First-principles data

bare TiN(100), surface Ti atom (bonded to 5 N, and to N of the adsorbate; level with the adsorbate-free surface's top heavy atom; one of 2 alike) beside the adsorbed product of the step SiH(NMe2)3 → SiH(NMe2)2* + NMe2*, coverage 0.86 per nm² by RPBE ΔSCF on r2SCAN+rVV10 geometries (remark: its lab check passed, but had no case like this; the program warned about the relaxation's electronic state; the product may have lower forms) => Ti 2p3/2 BE shift from the substrate signal 0.20 eV